DFT results

## W$_{4}$BP in P4/nbm
a learned potential, which relaxed it where DFT didn't results
volume, as a learned potential alone relaxes it: 13.08 Å³ per atom
formation energy, as a learned potential alone relaxes it: -0.151 eV per atom
energy above rivals, as a learned potential alone relaxes it: 115 meV per atom